Computed values

amorphous In-Ga-Zn-O (In:Ga:Zn = 3:1:1), In atom (bonded to 5 O and 1 H; to 6 O without the defect; 2.28 Å from the defect) at an O vacancy with one H 3.6 Å away (charge -1; as H on metal; the missing O was bonded to 3 In; the metals nearest to the vacant site are Ga at 1.7 Å, In at 1.7 Å, In at 2.3 Å, In at 3.1 Å and In at 3.1 Å)
functional: DFT (r2SCAN)
remark: such values missed their lab check, which had only other elements; a learned potential made the glass; it may ionize in a larger cell; metals trap two of the electrons, and in HSE06 such forms are almost never as stable as charge +1
C_Q (e²qQ/h) of ¹¹⁵In: -318 MHz
ηQ: 0.53

vapor-phase ligand metathesis of WH3Cl2 with AlH3 giving WH4Cl and AlH2Cl
functional: CCSD(T)//ωB97X-D3(BJ)
remark: not checked against measurements; one step's saddle wasn't found in DFT; part of the path wasn't followed, so the barrier may be higher; strong spin-orbit coupling is left out; its basis overbinds saddles with such heavy atoms, so the barrier is probably too low
enthalpy of TS 1 of 2 at 298 K relative to the separated reactants, doublet surface: -139.2 kJ mol⁻¹

anatase TiO2 in I41/amd, cobalt-for-titanium substitution, net spin 3 μB at charge 0 and 4 μB at charge -1, in a metastable form at charge 0
functional: DD-r²SCAN
remark: the same atoms are lower as another defect; a lower electronic state was found; the host also self-traps holes; such values missed their lab check
vertical emission energy for radiative hole capture at charge state -1: 0.09 eV
optical ionization energy (vertical) for hole detrapping from charge 0: 2.14 eV

reaction Al(N(CH3)2)(acac)* → Al(N(CH3)2)* + acac* on Al/Cu-terminated θ-CuAl2(101), acac: acetylacetonate
functional: r²SCAN+rVV10//rev-vdW-DF2
remark: this method puts whole depositions too far uphill
ΔrE for separately adsorbed species: 0.66 eV